- Cu2InAlSe3S (P1), (100) face: r2SCAN meta-GGA surface energy γ 0.44 J m⁻²
- wurtsalt ZnZrN2, (10-12) face: r2SCAN+rVV10 surface energy γ 1.66 J m⁻²
- MgGe(BO3)2 (R-3), (10-14) surface: r2SCAN meta-GGA surface energy γ 0.97 J m⁻²
- HoNiCu4 (P-6m2), (11-20) face, without spin polarization: r2SCAN meta-GGA surface energy γ 1.72 J m⁻²